Calculated properties

* CaCrO3 [Pnma]: r²SCAN+U E_f -2.6 eV per atom